Al(C2H5)Cl2 adsorbed on the Al/Ir-terminated IrAl(110) surface by rev-vdW-DF2 (remark: this method missed its lab check) -> E_ads (negative if bound) -2.04 eV, formation energy relative to Al(s), CH4(g), HCl(g) and H2(g) -2.80 eV
low-density amorphous structure of InGaZnO4 at 5.53 grams per cubic centimetre, Ga atom (neighbours O at 1.82, 1.82, 1.85 and 1.91 Å; nearest metal In at 2.99 Å; 2.52 Å from the defect) at interstitial H (charge +1; as a hydroxyl; nearest metals Zn at 2.4 Å, Ga at 2.5 Å, Ga at 2.5 Å, In at 2.6 Å and In at 3.0 Å) by DFT-r2SCAN (remark: not checked against measurements; a learned potential made the glass; without the cell's charged background, about 0.2 eV higher per unit of positive charge; with the core hole its sign may differ) -> initial-state contribution to the Ga 1s binding energy shift from the average over Ga atoms in the defect-free film 0.65 eV, Ga 1s binding energy shift in the initial-state approximation, relative to the same atom without the defect 0.38 eV